We ran r²SCAN on trigonal Y₃Se₂S (P3̄m1) and found that its (ρλ)_max (worst transport axis) is 12.9 ×10⁻¹⁶ Ω m².
When hexagonal Nb₂PtAl₃ (P6₃/mmc) is calculated with r²SCAN, the (ρλ)_max (worst transport axis) is 46.6 ×10⁻¹⁶ Ω m².
When monoclinic Sc₆PtP₂S₃ (C2/m) is calculated with r²SCAN, the (ρλ)_max (worst transport axis) is 38.4 ×10⁻¹⁶ Ω m².
We ran r²SCAN on monoclinic La₃Co₂Al₃ (C2/m) and found that its (ρλ)_max (worst transport axis) is 43.4 ×10⁻¹⁶ Ω m².